First-principles data

Q: What does r²SCAN+rVV10 give for the (110) surface of Ta3Sb (Pm-3n)?
A: The work function φ is 4.3 eV.

Task: estimate the r2SCAN result for the (2 2 1) facet of MnPtZn2 (Fm-3m).
Answer: work function φ 4.1 eV

Q: What does r2SCAN give for the (110) surface of CaFe2SiC (Cmcm)?
A: The work function φ is 2.7 eV.

Q: What does r2SCAN give for the (1 1 2) facet of HfVGe (I4/mmm)?
A: The work function φ is 4.3 eV.

Q: What does r2SCAN give for the (102) surface of Pt6Si5 (P21/m)?
A: The work function φ is 5.0 eV.

Task: estimate the r2SCAN result for the (1 0 1) facet of ScCoGe (Pnma) (non-spin-polarized).
Answer: work function φ 3.4 eV

Q: What does r2SCAN give for the (2 0 1) facet of Zr6RuO (P-1)?
A: The work function φ is 4.0 eV.

Task: estimate the LDA result for the (102) surface of BaTi2As2O (P4/mmm).
Answer: work function φ 3.4 eV

Task: estimate the r2SCAN result for the (201) surface of SrSc2Pt3 (Pnma).
Answer: work function φ 2.5 eV

Q: What does r2SCAN give for the (0 0 1) facet of W3Al2GeSi3 (C2)?
A: The work function φ is 4.3 eV.

Task: estimate the r²SCAN+rVV10 result for the (010) surface of La5As4Se (Immm).
Answer: work function φ 3.1 eV

Task: estimate the PBEsol result for the (1 3 0) facet of HfTi2N4 (Cmcm).
Answer: work function φ 4.3 eV

Q: What does PBEsol give for the (2-1-12) facet of La6Ir2Pt (P-31m)?
A: The work function φ is 2.9 eV.

Q: What does r2SCAN give for the (20-21) surface of SrAl2Si2 (P-3m1)?
A: The work function φ is 3.1 eV.

Task: estimate the r2SCAN result for the (1 0 0) facet of Sc2Co5GaB2 (P4/mbm).
Answer: work function φ 3.9 eV

Q: What does r2SCAN give for the (01-15) facet of LaIr3 (R-3m)?
A: The work function φ is 3.8 eV.

Task: estimate the r2SCAN result for the (11-20) facet of LaPt2B (P6222).
Answer: work function φ 3.2 eV

Task: estimate the r2SCAN result for the (031) surface of ZrFeIr (Imma).
Answer: work function φ 4.0 eV

Task: estimate the r2SCAN result for the (2 2 1) facet of Sc3MgO (Pm-3m).
Answer: work function φ 3.6 eV

Q: What does r2SCAN give for the (100) surface of Sc2Ni2In (P4/mbm) (no spin)?
A: The work function φ is 3.4 eV.

Task: estimate the r2SCAN result for the (210) surface of NbVP (Pnma).
Answer: work function φ 4.3 eV

Task: estimate the r2SCAN result for the (1 1 2) facet of Ho2PtGa8 (P4/mmm).
Answer: work function φ 4.1 eV

Task: estimate the r2SCAN result for the (2 1 1) facet of Sm3GaC (Pm-3m).
Answer: work function φ 2.9 eV

Task: estimate the r2SCAN result for the (231) surface of W4Mo (I4/m).
Answer: work function φ 4.3 eV

Task: estimate the r2SCAN result for the (10-12) facet of Ni4Si5 (P63/mmc) (non-spin-polarized).
Answer: work function φ 4.8 eV

Task: estimate the r2SCAN result for the (1 1 3) facet of Co3Ni8 (C2/m).
Answer: work function φ 5.0 eV

Task: estimate the r2SCAN result for the (0001) facet of Zr5Sn3B (P63/mcm).
Answer: work function φ 3.4 eV

Task: estimate the r2SCAN result for the (10-10) facet of Ca2Ag12Ga5 (R-3m).
Answer: work function φ 4.2 eV

Q: What does r2SCAN give for the (0 1 0) facet of HfPdGa2 (Pnma)?
A: The work function φ is 4.4 eV.

Q: What does r2SCAN give for the (10-10) facet of GdHg3 (P63/mmc)?
A: The work function φ is 3.9 eV.

Task: estimate the r2SCAN result for the (1 1 1) facet of La2TlN (Cmcm).
Answer: work function φ 3.2 eV

Q: What does r2SCAN give for the (131) surface of Zr5TiN6 (C2/m)?
A: The work function φ is 2.2 eV.